{"compound": "PuOsB2", "space_group": "Pnma", "method": "r²SCAN", "elastic stiffness C44 [GPa]": 163, "elastic stiffness C55 [GPa]": 125, "elastic stiffness C66 [GPa]": 134}
{"compound": "TiMnAl2", "space_group": "P4/mmm", "method": "r²SCAN", "EFG tensor eigenvalue Vzz for Ti [×10²¹ V/m²]": 2.27, "(Vxx − Vyy)/Vzz at the Ti site": 0.00, "Ti NQCC (absolute value) [MHz]": 13.6, "position of the highest-frequency peak in the titanium NQR spectrum [MHz]": 2.91, "EFG tensor eigenvalue Vzz for Mn [×10²¹ V/m²]": 2.95, "(Vxx − Vyy)/Vzz at the Mn site": 0.00}